Calculated properties

NbMgBa2O6 (Fm-3m, no. 225) was studied in r2SCAN, where its current spin polarization (I_maj − I_min)/(I_maj + I_min) equals -100 %, its smallest principal value of the plasma frequency tensor equals 1.83 eV, its intraband plasma frequency maximised over crystal directions equals 1.83 eV, its electron mean free path–resistivity product λρ_0 equals 30.3 10⁻¹⁶ Ω m², its ρ × λ (best axis) equals 30.3 10⁻¹⁶ Ω m² and its ρ_0λ along the worst transport axis equals 30.3 10⁻¹⁶ Ω m².